First-principles data

Calculations on vanadium on a lattice site in Si (charge -1, spin 1, about Td symmetry, nucleus: V with 4 Si at 2.44 to 2.45 Å, part of the defect and with the most spin) with r2SCAN on HSE06 geometries yield a net spin on the atom (in its Voronoi cell) of 2.055 electrons.
Calculations on the H–As complex (H<sub>i</sub>–As<sub>Si</sub>) in 4H-SiC (space group P6<sub>3</sub>mc) (4H polytype, charge +1, spin 1/2, on the quasi-cubic site of Si, about Cs symmetry, nucleus: Si with 4 C at 1.87 to 1.89 Å, 3.04 Å from the atom with the most spin, mean of 2 alike) with DD-PBE0 on HSE06 geometries (remark: this charge is never the stable one) yield a net spin on the atom (in its Voronoi cell) of 0.019 electrons.